Computed values

According to r2SCANh, Al$_6$Ge$_5$ in R-3c has a computed electronic band gap of 1.1 eV.